First-principles data

| compound | symmetry | system | theory | remark | result |
|---|---|---|---|---|---|
| Fe₄Ir₂GaSi | No. 115 | - | GGA-PBEsol | - | bulk elastic modulus 240 GPa |
| SrCaMgPAs | No. 36 | +2.4% isotropic strain within the (100) plane | GLLB-SC | - | calculated direct band gap 2.862 eV |
| Ag6AsPO8 | R3 | -3% biaxial strain in the (10-10) plane | GGA-PBEsol | doubtful: the cell isn't fully relaxed | effective mass of electrons 0.73 m_e |
| Sr2Cu3O5 | Cmmm | - | HSE | - | calculated band gap Eg 0.00 eV |
| FeIr₃ | No. 221 | constrained to the UIr₃ lattice | PBEsol+DMFT | - | largest persistent d-electron local moment in the paramagnet 2.561 Bohr magnetons; largest instantaneous d-shell moment m_inst 2.845 Bohr magnetons |
| Sn₂O | No. 136 | - | r²SCAN+SOC | - | volume per atom 21.7 Å^3/atom |
| NiAg2Mn2O6 | R3 | at 2 GPa | HSE | - | volume per atom 11.3 Å^3/atom |
| Ca4ZnCu5In2 | Amm2 | - | r²SCAN | - | formation energy from the elements -0.23 eV atom⁻¹ |